{"compound": "As₂MoNi", "space_group": "P2₁/m, monoclinic", "method": "GGA-PBE", "density ρ [g cm⁻³]": 8.16, "energy relative to competing phases [meV per atom]": 28, "cohesive energy of the solid [eV/atom]": 4.50, "density of states at the Fermi energy [per eV per atom]": 0.60}
{"compound": "Ba₂CuO₄Pd", "space_group": "P2₁/m, monoclinic", "method": "r²SCAN", "density ρ [g cm⁻³]": 6.24, "energy relative to competing phases [meV per atom]": 30, "cohesive energy of the solid [eV/atom]": 4.74}